Task: estimate the harmonic transition-state theory on rev-vdW-DF2 result for the reaction MoCp(CO)2(NO)* → Mo(cyclo[CCHCHCHCH])(CO)2(NO)* + H* on Mo(110) (remark: this method missed its lab check on barriers; a ligand is bound by another atom than usual; it probably has a faster way to split).
Answer: 300 °C reverse rate constant per site at unit coverages, log10(k/s⁻¹) -7.5

Task: estimate the harmonic transition-state theory on rev-vdW-DF2 result for CH$_{3}$C(O)CHC(CH$_{2}$)O* ⟶ CH$_{3}$C(O)CHCCH$_{2}$* + O* at the Si-terminated (011) facet of PtSi (lattice constants b < a < c) (remark: this method missed its lab check on barriers; the surface itself rearranges).
Answer: 300 °C reverse rate constant per site at unit coverages, log10(k/s⁻¹) 3.1

Task: estimate the harmonic transition-state theory on RPBE//rev-vdW-DF2 result for the reaction Al(C2H5)2(acac)* → Al(C2H5)2* + acac* on Al/Co-terminated CoAl(110) (acac: acetylacetonate) (remark: the program warned about an electronic state; DFT didn't follow the whole path).
Answer: 300 °C reverse rate constant per site at unit coverages, log10(k/s⁻¹) 6.0 and base-10 logarithm of the reactive sticking coefficient at 300 °C -21.9

Q: What does harmonic transition-state theory on RPBE//rev-vdW-DF2 give for Al(CH$_{3}$CH(CH$_{2}$)CH$_{3}$)2Cl → Al(CH$_{3}$CH(CH$_{2}$)CH$_{3}$)Cl + CH$_{3}$CH(CH$_{2}$)CH$_{3}$ (all species adsorbed, IrAl(110), Al/Ir termination)?
A: The 300 °C reverse rate constant per site at unit coverages, log10(k/s⁻¹) is 1.9 and the base-10 logarithm of the reactive sticking coefficient at 300 °C is -8.2.

Q: What does harmonic transition-state theory on rev-vdW-DF2 give for the reaction O2* → 2 O* on Mo/N-terminated β-Mo2N(001) (remark: this method missed its lab check on barriers; it probably has a faster way to split; no saddle, as the path falls straight to the products; a reactant or product has no intact minimum)?
A: The 300 °C reverse rate constant per site at unit coverages, log10(k/s⁻¹) is -19.4.

Task: estimate the harmonic transition-state theory on rev-vdW-DF2 result for the reaction Si2H6* → SiH3SiH2* + H* on Ru(0001) precovered with 11.8 Si per nm² (1.02 nm² cell) (remark: this method missed its lab check on clean surfaces' barriers; the surface itself rearranges; the layer rearranges into a lower form than its reference; the layer has a lower arrangement that the search missed).
Answer: 300 °C reverse rate constant per site at unit coverages, log10(k/s⁻¹) -2.0

Q: What does harmonic transition-state theory on RPBE//rev-vdW-DF2 give for the reaction BBB* → B2* + B* on Al/Ni-terminated NiAl(110) (remark: the surface itself rearranges; the saddle has no imaginary mode on a rigid slab)?
A: The 300 °C reverse rate constant per site at unit coverages, log10(k/s⁻¹) is 4.2.

Task: estimate the harmonic transition-state theory on r2SCAN+rVV10//rev-vdW-DF2 result for the reaction CH2OH* → CHOH* + H* on Si-terminated tetragonal WSi2(112) (remark: the same calculation in rev-vdW-DF2 missed its lab check on barriers; the surface itself rearranges).
Answer: 300 °C reverse rate constant per site at unit coverages, log10(k/s⁻¹) -0.4

Task: estimate the harmonic transition-state theory on RPBE//rev-vdW-DF2 result for the reaction SiH3OC(CH3)(CHC(CH3)(O))* → acac* + SiH3* on Sc/Si-terminated ScSi(010) (axes c < a < b) (acac: acetylacetonate) (remark: the program warned about an electronic state; it probably has a faster way to split).
Answer: 300 °C reverse rate constant per site at unit coverages, log10(k/s⁻¹) 3.2 and base-10 logarithm of the reactive sticking coefficient at 300 °C 0.0

Task: estimate the harmonic transition-state theory on RPBE//rev-vdW-DF2 result for the Al-terminated γ-TiAl(110) surface reaction TiI4* + Al(N(CH3)2)3* → TiI3* + Al(N(CH3)2)3I* (remark: may include the slab's own magnetism; the program warned about an electronic state; close to its periodic image, so may depend on the cell's size).
Answer: 300 °C reverse rate constant per site at unit coverages, log10(k/s⁻¹) 6.6

Task: estimate the harmonic transition-state theory on RPBE//rev-vdW-DF2 result for the reaction TiCpCl3* → TiCpCl2* + Cl* on Si-terminated C54-TiSi2(111).
Answer: 300 °C reverse rate constant per site at unit coverages, log10(k/s⁻¹) 4.6 and base-10 logarithm of the reactive sticking coefficient at 300 °C -18.2

Q: What does harmonic transition-state theory on RPBE//rev-vdW-DF2 give for the reaction H2O* + O* → 2 OH* on Si-terminated tetragonal MoSi2(112) precovered with 14.5 O per nm² (1.24 nm² cell) (remark: the surface itself rearranges; the layer rearranges into a lower form than its reference; the layer has a lower arrangement that the search missed; may include a further rebuilding of the surface)?
A: The 300 °C reverse rate constant per site at unit coverages, log10(k/s⁻¹) is 10.9.

Task: estimate the harmonic transition-state theory on r2SCAN+rVV10//rev-vdW-DF2 result for the dissociation of SiI$_{3}$N(C(CH$_{3}$)(NCH$_{3}$))(CH$_{3}$)* into SiI$_{2}$N(C(CH$_{3}$)(NCH$_{3}$))(CH$_{3}$)* and I* on Si-terminated NiSi$_{2}$(111) (remark: the same calculation in rev-vdW-DF2 missed its lab check on barriers).
Answer: 300 °C reverse rate constant per site at unit coverages, log10(k/s⁻¹) -3.0 and base-10 logarithm of the reactive sticking coefficient at 300 °C -2.4

Q: What does harmonic transition-state theory on optB88-vdW//rev-vdW-DF2 give for the reaction CH2OH* → CH2* + OH* on Si/Ti-terminated Ti5Si3(0001) (remark: the same calculation in rev-vdW-DF2 missed its lab check on barriers; its magnetic state may differ from rev-vdW-DF2's; the program warned about an electronic state)?
A: The 300 °C reverse rate constant per site at unit coverages, log10(k/s⁻¹) is -7.4.

Task: estimate the harmonic transition-state theory on rev-vdW-DF2 result for Cl atom transfer from adsorbed Ta(CH$_{3}$)$_{3}$Cl to the Si-terminated TaSi$_{2}$(10$\bar{1}$2) surface, leaving Ta(CH$_{3}$)$_{3}$* (remark: this method missed its lab check on barriers; the surface itself rearranges).
Answer: 300 °C reverse rate constant per site at unit coverages, log10(k/s⁻¹) 3.4

Q: What does harmonic transition-state theory on RPBE//rev-vdW-DF2 give for the splitting of adsorbed H$_{2}$ into 2 adsorbed hydrogen atoms on the rhodium (111) surface carrying 9.9 CO species per square nanometer (1.01 nm² cell)?
A: The 300 °C reverse rate constant per site at unit coverages, log10(k/s⁻¹) is 7.0 and the log10 of the reactive uptake coefficient at 300 °C, excluding site blocking by the layer is -5.5.

Task: estimate the harmonic transition-state theory on optB88-vdW//rev-vdW-DF2 result for the reaction Cu(CH$_{3}$N(CH$_{3}$)CH$_{2}$C(CH$_{3}$)O)* → Cu* + CH$_{3}$N(CH$_{3}$)CH$_{2}$C(CH$_{3}$)O* on Al-terminated θ-CuAl$_{2}$(001) (remark: the same calculation in rev-vdW-DF2 missed its lab check on barriers; the surface itself rearranges; the saddle has no imaginary mode on a rigid slab).
Answer: 300 °C reverse rate constant per site at unit coverages, log10(k/s⁻¹) 6.7

Task: estimate the harmonic transition-state theory on RPBE//rev-vdW-DF2 result for SiH$_{3}$OC(CH$_{3}$)(CHC(CH$_{3}$)(O))* → acac* + SiH$_{3}$* on Cu(111) (acac: acetylacetonate) (remark: it probably has a faster way to split).
Answer: 300 °C reverse rate constant per site at unit coverages, log10(k/s⁻¹) 6.3 and base-10 logarithm of the reactive sticking coefficient at 300 °C -17.4

Q: What does harmonic transition-state theory on optB88-vdW//rev-vdW-DF2 give for Al(CH$_{3}$)Br* dissociation into AlBr* and CH$_{3}$* on W(110) (remark: the same calculation in rev-vdW-DF2 missed its lab check on barriers; the barrier may be far too high, as the path may not begin at the reactant's lowest pose; no saddle, as the path falls straight to the products)?
A: The 300 °C reverse rate constant per site at unit coverages, log10(k/s⁻¹) is 8.7.

Task: estimate the harmonic transition-state theory on rev-vdW-DF2 result for Al(CH$_{3}$)_ads + H_ads → Al_ads + CH$_{4}$_ads on aluminum-terminated RuAl(100) (remark: this method missed its lab check on barriers).
Answer: 300 °C reverse rate constant per site at unit coverages, log10(k/s⁻¹) -2.8

Task: estimate the harmonic transition-state theory on r2SCAN+rVV10//rev-vdW-DF2 result for AlH(CH$_{3}$)$_{2}$Cl(a) → AlH(CH$_{3}$)Cl(a) + CH$_{3}$(a), RhAl(110), Al/Rh termination (remark: the same calculation in rev-vdW-DF2 missed its lab check on barriers; only an estimate, as no saddle converged).
Answer: 300 °C reverse rate constant per site at unit coverages, log10(k/s⁻¹) 10.9

Task: estimate the harmonic transition-state theory on RPBE//rev-vdW-DF2 result for the reaction Si3H8* → SiH3SiH2SiH2* + H* on Ni/Si-terminated NiSi(010) (axes b < a < c) (remark: the barrier may be too low, as DFT didn't follow the whole path).
Answer: 300 °C reverse rate constant per site at unit coverages, log10(k/s⁻¹) 7.7 and base-10 logarithm of the reactive sticking coefficient at 300 °C -3.3

Task: estimate the harmonic transition-state theory on r2SCAN+rVV10//rev-vdW-DF2 result for SiH$_{3}$N(CH$_{3}$)$_{2}$* ⟶ SiH$_{2}$N(CH$_{3}$)$_{2}$* + H* at the Si-terminated (011) facet of IrSi (lattice constants b < a < c) (remark: the same calculation in rev-vdW-DF2 missed its lab check on barriers; it probably has a faster way to split; the saddle is mainly another motion than the bond's breaking).
Answer: 300 °C reverse rate constant per site at unit coverages, log10(k/s⁻¹) -3.6 and base-10 logarithm of the reactive sticking coefficient at 300 °C 0.0

Task: estimate the harmonic transition-state theory on rev-vdW-DF2 result for the step in which adsorbed AlH$_{3}$I and adsorbed ScI$_{2}$ react to give adsorbed AlH$_{2}$I and adsorbed ScHI$_{2}$ on Al/Sc-terminated Al$_{3}$Sc(111) (remark: this method missed its lab check on barriers; the barrier may be too low, as DFT didn't follow the whole path).
Answer: 300 °C reverse rate constant per site at unit coverages, log10(k/s⁻¹) 7.1

Task: estimate the harmonic transition-state theory on rev-vdW-DF2 result for the reaction IrF2* + H* → IrF* + HF* on Ir(211) precovered with 3.7 N per nm² (1.09 nm² cell) (remark: this method missed its lab check on clean surfaces' barriers).
Answer: 300 °C reverse rate constant per site at unit coverages, log10(k/s⁻¹) 8.0

Q: What does harmonic transition-state theory on RPBE//rev-vdW-DF2 give for scission of chemisorbed CH$_{3}$Cl into adsorbed CH$_{3}$ and adsorbed Cl on CsCl-type RuSi(110) with Ru/Si termination?
A: The 300 °C reverse rate constant per site at unit coverages, log10(k/s⁻¹) is -0.8 and the base-10 logarithm of the reactive sticking coefficient at 300 °C is -13.8.

Q: What does harmonic transition-state theory on r2SCAN+rVV10//rev-vdW-DF2 give for the decomposition SiCl$_{3}$I* → SiCl$_{2}$I* + Cl* over Ni-terminated δ-Ni$_{2}$Si(100), indexed with b < a < c (remark: the same calculation in rev-vdW-DF2 missed its lab check on barriers; a bond is so stretched that an adsorbate may be little more than its pieces; the saddle is mainly another motion than the bond's breaking)?
A: The 300 °C reverse rate constant per site at unit coverages, log10(k/s⁻¹) is -4.0.